According to r2SCAN+rVV10, intermetallic FePtPdCu (F222) has a magnetization M of 1.00 Bohr magnetons per atom.
At the GGA-PBEsol level, Pb4SiGe3 (R3m) shows an electronic DOS in a window of about ±0.2 eV centered on the Fermi energy of 0.387 states/eV per atom.
According to PET-OMAD-S (machine-learned potential), Al5NP4 (I-4) has a G_VRH of 49.60 GPa, a Hill-averaged Young's modulus of 127.4 GPa, a single-crystal elastic constant C11 of 150.9 GPa, a single-crystal elastic constant C12 of 65.08 GPa, a single-crystal elastic constant C13 of 77.51 GPa and a single-crystal elastic constant C33 of 143.2 GPa.
According to HSE, SrLaAg2Sn2 (P-3m1) has a bulk modulus K of 48 GPa.